We ran rev-vdW-DF2 on Ir(cyclo[CCH₂CH₂CHCHCH₂CH₂CH])(EtCp)* → Ir(EtCp)* + cyclo[CCH₂CH₂CHCHCH₂CH₂CH]* on Ir(211) (remark: the saddle has no imaginary mode on a rigid slab) and found that its iridium-carbon distance in the activated complex (bond being broken) is 2.42 angstrom, its net charge on the adsorbate at the saddle point (Bader partitioning) is -0.35 e and its zero-point vibrational energy correction to the forward reaction barrier is -0.01 eV.